Formula & Space group & System & Functional & Range of the isomer shifts of ¹¹⁹Sn's sites [mm/s] & Quadrupole splitting of ¹¹⁹Sn [mm/s] \\
\hline
SbSe$_{7}$Sn$_{4}$ & Cm & element: Sn & r2SCAN+rVV10 & 1.74 & 0.86 \\
BrSe$_{4}$Sn$_{4}$ & I4/m & element: Sn & r2SCAN+rVV10 & 0.00 & 0.31 \\